Simulation summary

Q: What does PBEsol give for a Sn_Ag^0 center (site 1 of 7) in orthorhombic AuAg12Sn3 (Amm2) (32-atom supercell, referenced to the pure elements)?
A: The ΔEf is 0.21 eV.